BiSbSTe₂, sheet, two monolayers stacked with a 180° twist, tellurium above tellurium by RPBE+D3 (remark: doubtful) → ionization energy 4.98 eV
ordered Cd₀.₅Hg₀.₅O (No. 129), superlattice period 4 + 4 by GGA-PBEsol (remark: doubtful) → density of states within about 0.4 eV of the Fermi level 0.120 states/eV per atom
tungsten sulfoselenide (WSeS) (No. 164), superlattice period 2 + 2 by GFN1-xTB (tight binding) → volume 17.9 Å³ per atom
HfGeSi₄C₆ (No. 156), superlattice period 2 + 2 by GGA-PBE → density 5.143 g/cm³, mean distance to the nearest neighbour 1.928 Å, lattice constant a 3.193 Å, lattice constant c 31.85 Å, mean distance from Ge to its 4 nearest neighbours 1.983 Å, mean distance from Hf to its 4 nearest neighbours 2.122 Å
cubic LaAlO3 (Pm-3m) by GGA-PBE (remark: doubtful) → hole mass (harmonic mean over directions) 0.897 m_e
InGaSeS (No. 4), superlattice period 2 + 2 by GGA-PBEsol → formation energy -0.52 eV per atom
indium monoselenide (InSe), sheet by optB86b-vdW → formation energy -0.41 eV per atom
NbSTe (R3m) by PBE+D3(BJ) → volume 21.7 Å³ per atom
ScGe2SbS5, sheet by PET-MAD-S 1.6 (machine-learned potential) (remark: doubtful: it includes the strain energy of another functional's geometry) → formation energy -0.73 eV per atom
intermetallic FeNi₂ (No. 187) by GGA-PBE → calculated band gap 0.00 eV
TiTa2VC2 (Pm) by GGA-PBE → volume 12.9 Å³ per atom
cobalt nickel germanide (CoNiGe₄) (No. 166) by LDA → volume 14.3 Å³ per atom
In₂Ga₂P₂SbAs (No. 156), superlattice period 1 + 1 by PET-MAD-S 1.6 (machine-learned potential) → elastic constant C44 24.67 GPa, highest zone-centre vibration of the computed cell 342.8 cm⁻¹, Poisson's ratio (Hill average) 0.284, Vickers hardness (empirical estimate) 4.444 GPa, longitudinal speed of sound in a polycrystal 4.387 km/s, transverse speed of sound in a polycrystal 2.408 km/s
lithium magnesium bismuth arsenide (Li₂Mg₂BiAs) (No. 11), superlattice period 4 + 4 by PET-OMat-S (machine-learned potential) → volume 20.4 Å³ per atom
MoSeTe, sheet, bilayer, 180° twist, Se on top of Te by GGA-PBEsol (remark: doubtful) → electron affinity 3.51 eV
lanthanum scandium lutetium oxide (LaScLu₂O₆) (No. 156), superlattice period 2 + 2 by GGA-PBE → electron effective mass 1.93 electron masses
ScAlB₂N₄ (No. 156), superlattice period 1 + 1 by r²SCAN → calculated band gap 2.27 eV
intermetallic ThAu (No. 63) by GGA-PBEsol → calculated band gap 0.00 eV
TiCl4 (P2/c) by vdW-DF-cx → calculated band gap 2.33 eV
ordered MoSe₁.₅Te₀.₅ (No. 156) by PET-OMat-S+D3(BJ) (machine-learned potential) → volume 20.8 Å³ per atom
HfTiSiGe (Pm) by PET-MAD-S 1.6 (machine-learned potential) → shear modulus (Hill average) 80.38 GPa, Young's modulus (Hill average) 199.9 GPa, Poisson's ratio (Hill average) 0.243, longitudinal speed of sound in a polycrystal 5.363 km/s, transverse speed of sound in a polycrystal 3.124 km/s, elastic Debye temperature 405.4 K
AlGaP2 (P-4m2), 2 + 2 superlattice by GGA-PBE → bulk modulus 80 GPa
HfZrNb2S8 (P2/m) by r2SCAN+rVV10 → density of states within about 0.4 eV of the Fermi level 0.373 states/eV per atom
ScBiSe₂Te, sheet, double layer, no relative rotation, tellurium above deeper-lying selenium by PBE+D3(BJ) (remark: doubtful) → electron affinity 6.16 eV
Zr2SSe3 (P-3m1) by rVV10 → lattice constant a 3.704 Å, lattice constant c 25.39 Å, density 4.969 g/cm³, mean distance to the nearest neighbour 2.698 Å, mean distance from Zr to its 6 nearest neighbours 2.711 Å
GeBi₂SeTe₃, sheet, parallel bilayer, Se-on-Bi stacking by HSE03 (remark: doubtful: the step to a band edge, which was taken from another method's bands, may not hold here) → work function 4.10 eV
platinum nickel selenide (PtNiSe₂), sheet, bilayer, 180° twist, Se on top of Ni by PBE+D3(BJ) → density of states within about 0.2 eV of the Fermi level 0.608 states/eV per atom, binding energy of the two layers 0.704 J/m²
Mg2PI (R3m) by GLLB-SC → calculated band gap 2.79 eV
Ga₃AsSb₂ (No. 156) by PBE+D3 (remark: doubtful) → density of states within about 0.4 eV of the Fermi level 0.053 states/eV per atom
rock-salt BaSe (Fm-3m) by LDA → electron effective mass 0.39 electron masses
ZrSnGeSiO₈ (No. 6), superlattice period 1 + 1 by SevenNet-0 (machine-learned potential) → shear modulus (Hill average) 99.08 GPa, Young's modulus (Hill average) 257.2 GPa, highest zone-centre vibration of the computed cell 836.3 cm⁻¹
MoWGe₂Si₂ (No. 99), superlattice period 2 + 2 by TPSS (remark: doubtful: it includes the strain energy of another functional's geometry) → formation energy -0.28 eV per atom